First-principles data

With DFT (r2SCAN), we obtain for tetragonal intermetallic NiCu2 (space group I4/mmm, no. 139) a density of 9.32 g/cm3, an E_compound − E_competing phases of 39 meV atom⁻¹, an E_coh per atom of 4.11 eV/atom and a density of states at the Fermi level of 0.57 per eV per atom. With DFT (r2SCAN), we obtain for monoclinic lanthanum hafnium titanium oxide (La2HfTiO6) (space group P21/c, no. 14) a density of 7.42 g/cm3, an E_compound − E_competing phases of 74 meV atom⁻¹ and an E_coh per atom of 7.13 eV/atom. Calculations on monoclinic NiO(OH) (nickel oxide hydroxide) (space group P21/m, no. 11) with r2SCAN+U yield a density of 4.43 g/cm3 and an E_compound − E_competing phases of 26 meV atom⁻¹. In experiments on NiO(OH) (β), the density is 4.62 g/cm³ (powder, X-ray diffraction). Calculations on orthorhombic lanthanum yttrium oxide with r2SCAN+rVV10 yield a density of 6.05 g/cm3, an E_compound − E_competing phases of 12 meV atom⁻¹ and an E_coh per atom of 7.24 eV/atom. With DFT (r2SCAN), we obtain for tetragonal intermetallic ScRh2Al (space group P4/mmm, no. 123) a density of 7.77 g/cm3, an E_compound − E_competing phases of 54 meV atom⁻¹, an E_coh per atom of 5.73 eV/atom and a density of states at the Fermi level of 0.27 per eV per atom. Calculations on orthorhombic VF4 (vanadium tetrafluoride) (space group Cmce, no. 64) with r2SCAN+U+rVV10 yield a density of 3.54 g/cm3 and an E_compound − E_competing phases of -36 meV atom⁻¹. In experiments on VF4 (hexagonal), the density is 3150 kg/m³, or 3.15 g/cm³. Calculations on orthorhombic Y2Te3 (yttrium(III) telluride) (space group Pnma, no. 62) with r2SCAN+rVV10 yield a density of 5.79 g/cm3, an E_compound − E_competing phases of 44 meV atom⁻¹ and an E_coh per atom of 4.88 eV/atom. With r2SCAN+U, we obtain for LiCoCrF6 (space group P42nm) a density of 3.93 g/cm3 and an E_compound − E_competing phases of -15 meV atom⁻¹. Calculations on MnP-type tungsten phosphide with DFT-PBE yield a density of 12.13 g/cm3, an E_compound − E_competing phases of 29 meV atom⁻¹, an E_coh per atom of 6.32 eV/atom and a density of states at the Fermi level of 0.41 per eV per atom. As measured, it has a density of 12.4 g/cm³. With DFT (r2SCAN), we obtain for ScPt2Al (space group P63/mmc) a density of 11.31 g/cm3, an E_compound − E_competing phases of 15 meV atom⁻¹, an E_coh per atom of 5.99 eV/atom and a density of states at the Fermi level of 0.64 per eV per atom. With r2SCAN+rVV10, we obtain for Ag2TcI2Cl4 (space group I4/mmm) a density of 4.93 g/cm3, an E_compound − E_competing phases of 122 meV atom⁻¹, an E_coh per atom of 2.92 eV/atom and a density of states at the Fermi level of 0.50 per eV per atom. Calculations on orthorhombic lanthanum aluminum silicide (La2AlSi2) (space group Cmcm, no. 63) with DFT (r2SCAN) yield a density of 4.92 g/cm3, an E_compound − E_competing phases of 30 meV atom⁻¹, an E_coh per atom of 4.90 eV/atom and a density of states at the Fermi level of 0.40 per eV per atom.